Computed values

Q: What does r²SCAN+rVV10 give for the etch step (*O)Si(OH)3 + H2O(g) + H2O(g) → *OH + H2O(g) + Si(OH)4(g) (H2O breaking the last Si-O back bond, with a second H2O as the proton's relay; once the site has reacted with 2 H2O) on α-quartz SiO2(10-10) surface with 7.6 vicinal Si-OH groups per nm² (A_cell = 1.31 nm²) (remark: other bonds change too)?
A: The vibrational zero-point correction to ΔE‡ with respect to the pre-reaction adsorption complex is -0.02 eV, the zero-point vibrational energy (ZPVE) contribution to the transition state energy relative to isolated reactants is 0.22 eV and the change in zero-point energy from isolated reactants to isolated products is 0.00 eV.

Task: estimate the LAK on r²SCAN geometries result for an H atom (of a hydroxyl; nearest O at 0.971 and 2.04 Å; its O has Ga at 1.87 Å (which has 5 O), Ga at 2.14 Å (5 O)) at interstitial H (charge -1; as a hydroxyl; nearest metals Ga at 2.3 Å, Ga at 2.8 Å, Ga at 2.8 Å, Ga at 2.8 Å and Ga at 3.2 Å) in amorphous indium gallium oxide with an atomic In:Ga ratio of 1:5 (remark: such values missed their lab check, which had only other elements; a learned potential made the glass; the structure isn't a minimum in HSE06; metals trap two of the electrons, and in HSE06 such forms are almost never as stable as charge +1).
Answer: C_Q (e²qQ/h) of ²H 0.283 MHz and asymmetry parameter η of the electric field gradient tensor 0.07

Q: What does LAK + defect scattering theory give for interstitial C next to a vacancy of Zr in Al3Zr (I4/mmm) (D023 structure) (remark: not checked against measurements; another form has nearly the same energy)?
A: The direction-averaged residual resistivity per atomic percent in the dilute limit is 38.5 μΩ cm per at.%.

Task: estimate the rev-vdW-DF2 on r²SCAN+rVV10 geometries result for a single Si atom on free-standing monolayer h-BN with a four-atom hole (one N and its three neighbours) whose 6 edge atoms are each terminated by one H (remark: r2SCAN+rVV10 missed the one such barrier measured; partly strain, at r2SCAN+rVV10's lattice constant).
Answer: transition-state energy for permeation relative to the free atom 0.15 eV and relative energy of the penetration transition state, pristine-sheet adatom reference 0.92 eV

Task: estimate the r²SCAN ΔSCF on r²SCAN+rVV10 geometries result for a surface O atom (bonded to 2 Zr, and to Si of the adsorbate; 0.1 Å above the adsorbate-free surface's top heavy atom) beside intact adsorbed SiF4 on clean m-ZrO2(-111) (adsorbate coverage of 0.75 per nm²) (remark: its lab check passed, but had no case like this; at best metastable, as a reacted form is lower).
Answer: O 1s core ionization energy (relative to the vacuum level of the surface with no adsorbate, calibrated using one experimental peak) 536.02 eV, XPS chemical shift of O 1s from the substrate component 0.87 eV, O 1s CLS in the initial-state approximation, relative to the substrate peak -0.09 eV and final-state contribution to the O 1s core-level shift relative to the substrate peak 0.96 eV

Q: What does r²SCAN+rVV10 give for the reaction NH2(surface) + 1/2 Cl2(g) → Cl(surface) + 1/2 N2(g) + H2(g) on GaN(0001) with 75% of the surface Ga atoms terminated by NH2 and 25% by NH3, after replacement of 2.9 NH2/nm² with Cl (1.05 nm² slab cell) (remark: not checked against measurements; the polar slab has an unscreened field)?
A: The average ΔE of reaction over the coverage range from zero to the present coverage is -1.12 eV.

Q: What does hybrid DFT (HSE06) give for a pair made of Sc incorporated on the Hf sublattice and Al incorporated on the Hf sublattice in baddeleyite-type HfO2 (charge -1, spin 1/2, about C1 symmetry, nucleus: Hf with 7 O at 2.03 to 2.29 Å, 2.12 Å from the atom with the most spin) (remark: this charge is never the stable one; the isotropic part lacks core polarization)?
A: The isotropic hyperfine coupling constant of ¹⁷⁷Hf is -23.5 MHz and the axial part (A∥ − A_iso)/2 of the ¹⁷⁷Hf hyperfine tensor is 0.74 MHz.

Task: estimate the PBEsol on r²SCAN geometries result for an extra Ir atom in organosilicate glass (SiCOH) with one methyl group to three Si (in charge state +1, EF = (E_VBM + E_CBM)/2, averaged over the most favourable site per cell) (remark: not checked against measurements; the glass is a bond-switching model).
Answer: solution energy with bulk iridium as the reference state 4.70 eV and dissolution energy with respect to a free Ir atom -3.68 eV